First-principles data

RPBE gives diffusion of the pair of substitutional S and a vacancy on Al sites along the coincidence interface of Al3Sc(111) with N-terminated wurtzite AlN(000-1) (matched at 4:13 surface cells, rotated by 13.9°, AlN strained by 3.2% and 3.2%) (remark: the same calculation in r2SCAN missed its lab check; an idealized interface) a ΔE_seg (reference: same defect in bulk Al3Sc, negative = segregation favored) of -2.09 eV.